Task: estimate the HSE06 on r2SCAN+rVV10 geometries result for a slab model of the tetragonal ZrO2 (110) surface (P42/nmc, free-standing, 6 cation layers) (indexing cell: 3.6 × 3.6 × 5.2 Å, adsorbate: O (as peroxide), coverage per face: 1 O per 26 Å² cell) (remark: not checked against measurements; it may have no barrier to the lower form; only metastable).
Answer: surface energy (mean of both faces, relative to the crystal and free O2 at 0 K) 1.80 J/m², energy relative to the bulk monoclinic (P21/c) phase and free O2 at 0 K 591.0 meV per cation, energy change from the bare film (per O added as a peroxide, taking up O2, negative if favorable) 0.028 eV, magnitude of the difference between its faces' vacuum levels 0.00 eV and change in ionisation energy from the bare film (from the bulk band edge, mean of both faces) 0.01 eV

Q: What does r2SCAN+rVV10 give for a (10-10) slab in vacuum with 6 cation layers cleaved from bulk wurtzite AlN (space group P6_3mc) (2×1 supercell, 2 HF adsorbed on each surface per 31 Å² cell) (remark: not checked against measurements)?
A: The surface energy (mean of both faces, relative to the crystal and free HF at 0 K) is -1.22 J/m², the energy relative to the bulk wurtzite (P63mc) phase and free HF at 0 K is -195.7 meV per cation and the energy change from the bare film (per HF taken up, negative if favorable) is -3.717 eV.

Q: What does r2SCAN on r2SCAN+rVV10 geometries give for a free-standing (011) film of 6 cation layers cut from polar orthorhombic (Pca21) HfO2 (polar axis c, with 1 × (OH⁻ added on the positive face and H⁺ added on the negative face) per 37 Å² cell) (remark: not checked against measurements)?
A: The surface energy (mean of both faces, relative to the crystal and free H2O at 0 K) is 1.25 J/m², the energy relative to the bulk monoclinic (P21/c) phase and free H2O at 0 K is 542.9 meV per cation, the energy of the crystal that it was cut from relative to the bulk monoclinic (P21/c) phase is 61.7 meV per cation and the energy change from the bare film (per pair of charges put on the faces, taking up H2O, negative if favorable) is -3.320 eV.

Task: estimate the r2SCAN on r2SCAN+rVV10 geometries result for a free-standing brookite TiO2 nanosheet with (100) faces and 3 cation layers (indexed with a = 9.2 Å, b = 5.4 Å, c = 5.1 Å, no adsorbates) (remark: not checked against measurements).
Answer: surface energy (mean of both faces) 1.14 J/m² and magnitude of the difference between its faces' vacuum levels 0.18 eV

Q: What does LDA on r2SCAN+rVV10 geometries give for an m-Hf0.5Zr0.5O2 (001) slab in vacuum (P21/c, 6 cation layers) (Hf planes alternating with Zr planes, H2O coverage: 1 per 27 Å² cell on each face) (remark: the same calculation in r2SCAN+rVV10 missed its lab check)?
A: The surface energy (mean of both faces, relative to the crystal and free H2O at 0 K) is 0.37 J/m² and the energy change from the bare film (per H2O taken up, negative if favorable) is -2.548 eV.

Task: estimate the r2SCAN on r2SCAN+rVV10 geometries result for a free-standing (101) film of 6 cation layers cut from rutile (P42/mnm) GeO2 (2×1 cell, with 5 H2O taken up on each face per 46 Å² cell) (remark: the same calculation in r2SCAN+rVV10 missed its lab check).
Answer: surface energy (mean of both faces, relative to the crystal and free H2O at 0 K) -0.63 J/m² and energy change from the bare film (per H2O taken up, negative if favorable) -1.400 eV

Q: What does PBEsol on r2SCAN+rVV10 geometries give for an unsupported (100) slab of rutile SnO2 (space group P42/mnm) containing 6 cation layers (2×1 supercell, 2 HCl adsorbed on each surface per 30 Å² cell) (remark: not checked against measurements)?
A: The surface energy (mean of both faces, relative to the crystal and free HCl at 0 K) is -0.43 J/m², the energy relative to the bulk rutile (P42/mnm) phase and free HCl at 0 K is -135.6 meV per cation and the energy change from the bare film (per HCl taken up, negative if favorable) is -1.609 eV.

Task: estimate the r2SCAN+rVV10 on rescaled PBEsol geometries result for the (6 5 -1) free surface of cubic Mo (Im-3m) (vicinal to (110), no surface reconstruction) (remark: not checked against measurements).
Answer: surface energy 3.52 J/m²

Q: What does RPBE//rev-vdW-DF2 give for the (10-12) face of hexagonal VSi2 (P6_222) (outer planes as cut: VSi/V/VSi/Si at depths of 0.0/0.4/0.8/1.2 Å) (remark: not checked against measurements)?
A: The surface energy (at mid-range chemical potentials) is 2.64 J/m².

Q: What does RPBE//rev-vdW-DF2 give for the (211) surface of NbAl3 (I4/mmm) (outer planes as cut: Al/Al/Nb/Al at depths of 0.0/0.4/0.8/1.3 Å, axes: 3.8 × 3.8 × 8.6 Å) (remark: not checked against measurements)?
A: The surface energy (at mid-range chemical potentials) is 2.02 J/m².

Task: estimate the r2SCAN+rVV10//rev-vdW-DF2 result for the (100) surface of IrAl (Pm-3m) (outer planes as cut: Ir/Al/Ir/Al at depths of 0.0/1.5/3.0/4.5 Å) (remark: not checked against measurements).
Answer: surface energy (at mid-range chemical potentials) 3.94 J/m²

Task: estimate the r2SCAN on r2SCAN+rVV10 geometries result for a freestanding 6-cation-layer (001) slab cleaved from bulk C2/m β-Ga2O3 (orientation referred to a 12.2 Å × 3.0 Å × 5.8 Å cell, 2×1 periodic cell, after adsorption of 4 H2O per 37 Å² on each face) (remark: the same calculation in r2SCAN+rVV10 missed its lab check).
Answer: surface energy (mean of both faces, relative to the crystal and free H2O at 0 K) -0.83 J/m² and energy change from the bare film (per H2O taken up, negative if favorable) -1.418 eV

Q: What does RPBE//rev-vdW-DF2 give for the (201) face of orthorhombic RhSi (Pnma) (outer planes as cut: Rh/Rh/Si/Si at depths of 0.0/0.2/0.3/1.2 Å, axes: 5.6 × 3.1 × 6.4 Å) (remark: not checked against measurements)?
A: The surface energy (at mid-range chemical potentials) is 2.15 J/m².

Task: estimate the r2SCAN+rVV10 on rescaled PBEsol geometries result for the (110) surface of CoSi2 (fluorite structure, unreconstructed, terrace ending in a whole Si-Co-Si layer, vicinal to (111), third lowest-energy edge termination in PBEsol at midway chemical potentials, whose least coordinated atom is Co with 4 neighbours, with 1 fewer Si atom per period than the crystal and its terraces would have) (remark: not checked against measurements).
Answer: surface energy (chemical potentials midway between the pure elements' limits) 3.00 J/m²

Task: estimate the one-shot HSE06 on r2SCAN+rVV10 orbitals and geometries result for a free-standing (11-20) film of 6 cation layers cut from α (corundum, R-3c) Al2O3 (indexed on a 4.8 × 4.8 × 13.0 Å cell, with 4 H2O taken up on each face per 36 Å² cell) (remark: the same calculation in r2SCAN+rVV10 missed its lab check).
Answer: surface energy (mean of both faces, relative to the crystal and free H2O at 0 K) -0.25 J/m² and energy change from the bare film (per H2O taken up, negative if favorable) -1.318 eV

Task: estimate the rev-vdW-DF2 result for the (10-12) face of hexagonal NbSi2 (P6_422) (outer planes as cut: NbSi/Nb/NbSi/Si at depths of 0.0/0.5/0.9/1.3 Å) (remark: not checked against measurements).
Answer: surface energy (at mid-range chemical potentials) 2.96 J/m², surface energy (Si-poor limit) 2.85 J/m² and surface energy (Si-rich limit) 3.08 J/m²

Task: estimate the r2SCAN+rVV10//rev-vdW-DF2 result for the (10-11) face of trigonal Ni2Al3 (P-3m1) (outer planes as cut: Al/Al2/Ni/Ni at depths of 0.0/0.1/1.4/1.5 Å, axes: 4.0 × 4.0 × 4.9 Å) (remark: not checked against measurements).
Answer: surface energy (at mid-range chemical potentials) 1.69 J/m²

Task: estimate the r2SCAN+rVV10 on rescaled PBEsol geometries result for the (5 4 -3) free surface of MoSi2 (C11b structure, unreconstructed, vicinal to (110)) (remark: not checked against measurements).
Answer: surface energy 2.73 J/m²

Task: estimate the one-shot HSE06 on r2SCAN+rVV10 orbitals and geometries result for a freestanding (100)-oriented film of rocksalt GaN (Fm-3m, 6 cation layers thick) (pristine surface) (remark: not checked against measurements).
Answer: surface energy (mean of both faces) 1.02 J/m², energy relative to the bulk wurtzite (P63mc) phase 1161.3 meV per cation and energy of the crystal that it was cut from relative to the bulk wurtzite (P63mc) phase 971.7 meV per cation

Task: estimate the RPBE on rescaled PBEsol geometries result for the (10-10) surface of Ru (P63/mmc) (unreconstructed, terrace ending in a close pair of planes) (remark: not checked against measurements).
Answer: surface energy 2.71 J/m²

Q: What does LDA on rescaled PBEsol geometries give for the (132) face of cubic Ir (Fm-3m) (vicinal to (111), no surface reconstruction) (remark: not checked against measurements)?
A: The surface energy is 3.49 J/m².

Q: What does LDA on rescaled PBEsol geometries give for the (332) face of Al3Sc (L12 structure, unreconstructed, vicinal to (111), second lowest-energy edge termination in PBEsol at midway chemical potentials, whose least coordinated atom is Sc with 7 neighbours, with 0.33 more Sc atoms per period than the crystal and its terraces would have) (remark: not checked against measurements)?
A: The surface energy (chemical potentials midway between the pure elements' limits) is 1.61 J/m².